First-principles data

1. ZrTiSi (zirconium titanium silicide) (P4/nmm): LDA density of states within about 0.2 eV of the Fermi level 0.883 states/eV per atom
2. Rh₃AsP (I2₁2₁2₁), +2.4% equibiaxial strain in (100): r2SCAN density of states within about 0.2 eV of the Fermi level 0.474 states/eV per atom, energy relative to the unstrained cell 15.80 meV/atom, mean in-plane stress, positive in tension 6.954 GPa
3. intermetallic Au₂Zn (I4/mmm): optB86b-vdW density of states within about 0.2 eV of the Fermi level 0.255 states/eV per atom, mean Fermi velocity 11.83 10⁵ m/s
4. intermetallic Mo₃In (P4/mmm): optB88-vdW density of states within about 0.2 eV of the Fermi level 0.677 states/eV per atom, mean Fermi velocity 3.220 10⁵ m/s, shear modulus (Hill average) 67.21 GPa, Young's modulus (Hill average) 177.4 GPa, elastic constant C11 231.4 GPa, elastic constant C12 151.7 GPa
5. KSrMg4 (F-43m): WC (remark: doubtful) density of states within about 0.2 eV of the Fermi level 0.737 states/eV per atom
6. K2NiF4-type Ba2RuO4 (I4/mmm): MN15-L density of states within about 0.2 eV of the Fermi level 0.539 states/eV per atom
7. intermetallic V₃CrRu₄ (Im3̄m): PBEsol+SOC density of states within about 0.2 eV of the Fermi level 1.177 states/eV per atom, largest spin moment on one atom 2.364 μB, largest orbital moment on one atom, in size 0.005 μB
8. intermetallic ZrNi₄In (F4̄3m): PBEsol density of states within about 0.2 eV of the Fermi level 0.862 states/eV per atom, Drude plasma energy (mean over directions) 3.015 eV, resistivity times mean free path, ρλ (mean over directions) 12.19 10⁻¹⁶ Ω m²
9. FeTe (P63/mmc), on the lattice of PdTe: r2SCAN density of states within about 0.2 eV of the Fermi level 1.816 states/eV per atom, mean Fermi velocity 1.810 10⁵ m/s, spin polarisation near the Fermi level -68.04 %, largest spin moment on one atom 3.151 μB [expt.: unstrained FeTe (P4/nmm): ordered moment = 2.3 μB (for Fe, approximate)]
10. CaIn₄Sb₂ (calcium indium antimonide) (R3̄m): HSE06 density of states within about 0.2 eV of the Fermi level 0.527 states/eV per atom
11. L12 Ni₃Pt, +2% equibiaxial strain in (110): WC density of states within about 0.2 eV of the Fermi level 1.673 states/eV per atom, mean Fermi velocity 2.452 10⁵ m/s, spin polarisation near the Fermi level -64.47 %, largest spin moment on one atom 0.719 μB
12. intermetallic CaLa₂Zn (P4/mmm), -1.6% equibiaxial strain in (100): MS-PBEl density of states within about 0.2 eV of the Fermi level 1.044 states/eV per atom, energy relative to the unstrained cell 3.327 meV/atom, mean in-plane stress, positive in tension -0.903 GPa
13. In₄AlP₄Bi (Imm2): PBEsol density of states within about 0.2 eV of the Fermi level 0.066 states/eV per atom, shear modulus (Hill average) 23.12 GPa, Young's modulus (Hill average) 61.63 GPa, Poisson's ratio (Hill average) 0.333, longitudinal speed of sound in a polycrystal 4.230 km/s, transverse speed of sound in a polycrystal 2.118 km/s
14. V2Ru3Cu (P4/mmm): HSE06 density of states within about 0.2 eV of the Fermi level 0.261 states/eV per atom, shear modulus (Hill average) 124.9 GPa, Young's modulus (Hill average) 322.6 GPa, elastic constant C11 452.1 GPa, elastic constant C12 206.8 GPa, elastic constant C13 166.9 GPa
15. Ag7P (Fm-3m): HSE12 (remark: doubtful) density of states within about 0.2 eV of the Fermi level 0.191 states/eV per atom
16. intermetallic ZrNbAl₆ (C2/m): HISS density of states within about 0.2 eV of the Fermi level 0.217 states/eV per atom
17. Ti3Cu4Si2 (P-62m), on the lattice of Ti3Cu4Ge2: PBEsol density of states within about 0.2 eV of the Fermi level 0.501 states/eV per atom
18. YSc₂InN (yttrium scandium indium nitride) (P4/mmm), uniaxial strain ε = +0.75% along [110]: r2SCAN density of states within about 0.2 eV of the Fermi level 0.475 states/eV per atom, energy relative to the unstrained cell 0.735 meV/atom, uniaxial stress, positive in tension 1.611 GPa
19. L12 Pt3Ag (Pm-3m), +0.8% biaxial strain in the (001) plane: PBEsol+SOC (remark: doubtful) density of states within about 0.2 eV of the Fermi level 1.004 states/eV per atom
20. In₂B₃Sb₅ (R3m): mTASK (remark: doubtful) density of states within about 0.2 eV of the Fermi level 0.356 states/eV per atom
21. intermetallic MgYPdRh (F4̄3m), at the lattice parameters of MgYPdAg: SG4 density of states within about 0.2 eV of the Fermi level 0.499 states/eV per atom, mean Fermi velocity 4.603 10⁵ m/s, Drude plasma energy (mean over directions) 4.383 eV, resistivity times mean free path, ρλ (mean over directions) 13.20 10⁻¹⁶ Ω m²
22. W (P6/mmm): LDA density of states within about 0.2 eV of the Fermi level 1.279 states/eV per atom, mean Fermi velocity 3.784 10⁵ m/s
23. VPt (Cmmm): PBEsol density of states within about 0.2 eV of the Fermi level 0.983 states/eV per atom, mean Fermi velocity 2.735 10⁵ m/s
24. intermetallic TaVGa₂ (Amm2), -0.8% equibiaxial strain in (001): HSE06 density of states within about 0.2 eV of the Fermi level 0.214 states/eV per atom, mean Fermi velocity 4.293 10⁵ m/s, energy relative to the unstrained cell 1.668 meV/atom, mean in-plane stress, positive in tension -2.186 GPa